tin monotelluride (SnTe) in Cmcm, no. 63; rev-vdW-DF2; magnetization M 0.00 μB/atom
GeTa10Mo6Se31 in R3m, no. 160; r2SCAN+rVV10 (remark: the magnetic order is undecided); magnetization M 0.00 μB/atom
Zr2ReAl3 in P63/mmc, no. 194; r2SCAN; magnetization M 0.00 μB/atom
WMoSe4 in Pmma, no. 51; r2SCAN+rVV10; magnetization M 0.00 μB/atom